Sr4Hf3NbO12 in P-1 by GGA-PBEsol → enthalpy of mixing ΔH_mix from the Pnma end members SrHfO3 and SrNbO3 26.71 meV per atom